Calculated properties

At the rev-vdW-DF2 level, a two-dimensional crystal of ε-indium monoselenide [#187] (number of layers: 1) shows an E_vac − E_VBM of 6.17 eV.
According to TASK, a two-dimensional crystal of Ga6Te5Se [#8] (number of layers: 1) (remark: doubtful) has an E_vac − E_VBM of 5.24 eV.